{"compound": "bare Ru(0001)", "system": "reaction MoCl4* → MoCl3* + Cl* (further dissociation; following MoCl5 → MoCl4* + Cl*; the grafted Mo is bonded to one Ru of the surface), 1.01 nm² cell", "method": "transition-state theory on r²SCAN+rVV10", "remark": "not checked against measurements", "log10[k(100 °C)/s⁻¹]": 9.7, "log10[k(200 °C)/s⁻¹]": 10.4, "log10[k(300 °C)/s⁻¹]": 10.8, "log10[k(400 °C)/s⁻¹]": 11.1}
{"compound": "HfF4 surface with (100) orientation", "system": "reaction Hf(SCH3)* + 3 F* → Hf vacancy + HfF3(SCH3)(g) at a top Hf atom (originally bonded to 6 F), 1.52 nm² cell", "method": "HSE06-D3(BJ)//r²SCAN+rVV10", "remark": "not checked against measurements", "desorption energy of the volatile etch product [eV]": 3.66}
{"compound": "single W atom on suspended pristine single-layer 1H-WSe2, 6% biaxial tension applied", "system": "where it lands", "method": "r²SCAN+rVV10", "Hirshfeld spin moment of W [Bohr magnetons]": 0.00, "total spin moment of the cell [Bohr magnetons]": 0, "shortest W–Se interatomic distance [Å]": 2.45}
{"compound": "gas-phase ligand exchange Si(CH3)3(N(CH3)2) + Al(CH3)3 → Si(CH3)4 + Al(N(CH3)2)(CH3)2", "method": "CCSD(T)//ωB97X-D3(BJ)", "remark": "not checked against measurements", "ΔH_r(T = 298 K) [kJ mol⁻¹]": -43.7}
{"compound": "amorphous InGaZnO_x (In/Ga/Zn molar ratio 2/1/1)", "system": "O atom (of a hydroxyl; neighbours Zn at 2.06 Å (which has 4 O), In at 2.23 Å (5 O), In at 2.42 Å (6 O); H at 0.978 Å; 0.98 Å from the defect) at interstitial H (charge +1; as a hydroxyl; nearest metals Zn at 2.5 Å, In at 2.7 Å, In at 2.8 Å, In at 3.2 Å and In at 3.2 Å)", "method": "r²SCAN ΔSCF", "remark": "a learned potential made the glass; without the cell's charged background, about 0.2 eV higher per unit of positive charge", "oxygen 1s core-level binding energy minus its mean value in the film without defects [eV]": 1.58}
{"compound": "m-zirconium(IV) oxide", "system": "germanium substituting for zirconium, charge 0", "method": "DFT-r2SCAN", "Bader charge of one Zr atom 3.8 Å from the defect center [e]": 2.67}
{"compound": "low-density amorphous InGaZnO4 (5.24 g/cm³)", "system": "O atom (neighbours Zn at 2.04 Å (which has 4 O), Zn at 2.05 Å (4 O), Zn at 2.13 Å (4 O), In at 2.16 Å (5 O); 3.33 Å from the defect) at an O vacancy holding one H (charge +1; as H on metal; the missing O was bonded to 2 Ga and 1 Zn; nearest metals Ga at 1.9 Å, Zn at 2.7 Å, Ga at 3.1 Å, Zn at 3.2 Å and Ga at 3.3 Å)", "method": "HSE06 on r²SCAN geometries", "remark": "such values missed their lab check; a learned potential made the glass; the sign means little, as η is near 1", "C_Q(¹⁷O) [MHz]": -2.23, "electric field gradient asymmetry parameter": 0.89}
{"compound": "(0001) surface of GaN, three quarters of its topmost gallium atoms capped by OH and the remainder by H2O, following adsorption of 5.7 HF per square nanometer", "system": "1.05 nm² cell", "method": "r²SCAN+rVV10", "remark": "a rebuilt layer, which a real surface needn't reach; the polar slab has an unscreened field; the starting surface has a lower form", "mean QTAIM (Bader) atomic charge of added F bonded to 1 Ga [e]": -0.78, "mean F-Ga bond distance for added F coordinated to 1 Ga [Å]": 1.847}
{"compound": "Cu", "space_group": "Fm-3m", "system": "solute Mn on the (111) surface, unreconstructed, with the B step (close-packed, with a triangular microfacet), on the vicinal (332) surface with terraces 11.7 Å wide, one Mn per 7.6 Å of step, with Mn in place of a top-layer Cu atom in the terrace's middle", "method": "r²SCAN+rVV10 on rescaled PBEsol geometries", "Mn magnetic moment [Bohr magnetons]": 4.1}
{"compound": "N on O's site in amorphous Ga2O3", "system": "at an O site originally bonded to Ga at 1.83 Å, Ga at 1.93 Å, Ga at 1.95 Å", "method": "DFT-r2SCAN", "remark": "a learned potential made the glass; not checked against measurements, and a related check on crystals missed; a single hole may be bound too weakly; one site in one model", "correlation energy U [eV]": -0.18}
{"compound": "the gas-phase ion-pair formation e⁻ + SnF(NH2) → Sn(NH2)⁺ + F⁻ + e⁻", "method": "r²SCAN-D4//ωB97X-D3(BJ)", "remark": "not checked against measurements", "reaction threshold energy from thermochemistry at 0 K [eV]": 8.67}
{"compound": "wurtzite-type ZnO with strontium substituted on 16.7% of the cation sites", "system": "stress-free, one quasi-random Zn40Sr8O48 cell, lowest unconstrained path found for polarization reversal in 48 formula units", "method": "r²SCAN+rVV10", "volume per cation site at the transition state [Å3]": 26.20, "c/a (TS)": 1.607, "calculated band gap (at the transition state) [eV]": 1.5}
{"compound": "the gas-phase dissociative electron attachment e⁻ + HfCl4(PMe3) → HfCl3(PMe3) + Cl⁻", "method": "ωB97M-V//ωB97X-D3(BJ)", "remark": "not checked against measurements", "reaction threshold energy from thermochemistry at 0 K [eV]": 1.50}
{"compound": "amorphous indium gallium oxide with an atomic In:Ga ratio of 3:1", "system": "In atom (bonded to 5 O; to 6 O without the defect; 2.28 Å from the defect) at an O vacancy (charge +2; the missing O was bonded to 3 In; nearest metals In at 2.3 Å, In at 2.5 Å, In at 2.6 Å, In at 2.6 Å and Ga at 3.5 Å)", "method": "HSE06 on r²SCAN geometries", "remark": "such values missed their lab check, which had only other elements; a learned potential made the glass", "C_Q (e²qQ/h) of ¹¹⁵In [MHz]": -208}
{"compound": "alpha-aluminum(III) oxide", "space_group": "R-3c, no. 167", "system": "nitrogen substituting for oxygen next to nitrogen substituting for oxygen, charge +2, C1 symmetry", "method": "DFT-r2SCAN", "d(N–N) at the defect [Å]": 1.294, "net integrated spin magnetization [Bohr magnetons]": 2}
{"compound": "the reaction Mo(NH)Cl4* → Mo(HCl)NCl3* on Mo/N-terminated β-Mo2N(001)", "method": "rev-vdW-DF2", "remark": "this method missed its lab check; no saddle was found on the path; the top lies below the separated reactants or products", "proposed-path barrier height above the adsorbed initial state [eV]": 1.26}